{"compound": "IrPt4", "space_group": "I4/m, #87", "system": "+2% uniaxial strain along [110], other dimensions held", "method": "HSE06", "remark": "without LO-TO splitting", "top zone-centre optical mode [cm-1]": 172}
{"compound": "TaNbV", "space_group": "Imma", "method": "PET-OMAD-S (machine-learned potential)", "mean atomic volume [Å³ per atom]": 16.3}
{"compound": "Cs2SrZnBi2", "space_group": "P-4m2", "method": "HSE06", "remark": "without LO-TO splitting", "top zone-centre optical mode [cm-1]": 145}
{"compound": "Ba3Lu2O7", "space_group": "I4/mmm, #139", "system": "at 3 GPa", "method": "r2SCAN", "lowest ω_opt(Γ) (< 0 if imaginary) [cm-1]": 60.98}